## MgTe$_{2}$ (Pnnm, No. 58)
r2SCAN+rVV10 results
energy above the hull (EAH): 45 meV/atom
cohesive energy E$_{c}$: 2.94 eV atom⁻¹
mass density: 5.15 g/cm^3
heat of formation with spin-orbit effects included: -0.663 eV atom⁻¹